Computed values

We ran hybrid DFT (HSE06) on the (01$\bar{1}$2) face of CdS in #160 (terminated by a half-occupied layer of Cd over S and S, from the bulk band edges) and found that its electron affinity (EA) is 4.57 eV. Experiment gives CdS (P63mc) an electron affinity of 4.5 eV (approximate value).
We ran hybrid DFT (HSE06) on the (011) face of SrCuO$_2$(O$_2$) in #2 (terminated by O over SrO, from the bulk band edges) and found that its electron affinity (EA) is 3.89 eV.
We ran hybrid DFT (HSE06) on the (101) face of CaCuF$_4$ in #140 (terminated by F over Cu, from the bulk band edges) and found that its electron affinity (EA) is 3.66 eV.
When the (100) surface of Ba3Hf2O7 in I4/mmm (ending in Ba3Hf2O7 over Ba3Hf2O7, from the bulk band edges) is calculated with hybrid DFT (HSE06), the electron affinity (EA) is 0.05 eV.
When the (100) face of Sr(H$_2$PO$_2$)$_2$ in #15 (terminated by 2 H over P, from the bulk band edges) is calculated with r2SCAN+rVV10, the electron affinity (EA) is 0.34 eV.
When the (001) face of K$_2$NiZr$_2$F$_{12}$·6H$_2$O in #14 (terminated by H over 2 F, from the bulk band edges) is calculated with r2SCAN+U, the electron affinity (EA) is 2.55 eV.
We ran DFT (r2SCAN) on the (11-20) surface of MgNH in P6/m (ending in 2 H over MgNH, from the bulk band edges) and found that its electron affinity (EA) is 2.16 eV.
We ran r2SCAN+rVV10 on the (100) face of ThSe$_2$ in #62 (terminated by Se over Se, from the bulk band edges) and found that its electron affinity (EA) is 5.35 eV.
We ran hybrid DFT (HSE06) on the (10-1) surface of Sr2GdRuO6 in P21/c (ending in O over O and O, from the bulk band edges) and found that its electron affinity (EA) is 3.79 eV.
When the (110) face of Y$_2$Hf$_2$O$_7$ pyrochlore (terminated by a half-occupied layer of O over a half-occupied layer of YHf, a half-occupied layer of O and YHfO$_3$, from the bulk band edges) is calculated with hybrid DFT (HSE06), the electron affinity (EA) is 1.84 eV.
When the (112) face of ordered Mg$_{0.5}$Zn$_{0.5}$S in #115 (terminated by MgZnS$_2$ over MgZnS$_2$, from the bulk band edges) is calculated with DFT (r2SCAN), the electron affinity (EA) is 3.33 eV.
When the (10-1) surface of Sc7V9O24 in P1 (ending in Sc over Sc2O5, from the bulk band edges) is calculated with hybrid DFT (HSE06), the electron affinity (EA) is 1.84 eV.
When the (110) surface of SnTa2O6 in C2/c (ending in half a plane of O over Ta, 2 O, Sn, O, O and O, from the bulk band edges) is calculated with hybrid DFT (HSE06), the electron affinity (EA) is 3.00 eV.
When the (210) surface of KH in Fm-3m (ending in half a plane of KH over KH, from the bulk band edges) is calculated with hybrid DFT (HSE06), the electron affinity (EA) is 0.09 eV.
We ran hybrid DFT (HSE06) on the (112) face of LuTaO$_4$ in #88 (terminated by O over 2 O, from the bulk band edges) and found that its electron affinity (EA) is 2.67 eV.
We ran hybrid DFT (HSE06) on the (110) face of Y$_3$Au$_3$Sb$_4$ in #220 (terminated by a half-occupied layer of Sb over YAu, from the bulk band edges) and found that its electron affinity (EA) is 4.10 eV.